DFT results

Compound	Symmetry	Method	Theoretical Eg [eV]
Sn2GeTe6	R-3	DFT (r2SCAN)	0.0
C13H12N2O2	P-1	HSE06+D3(BJ)	3.5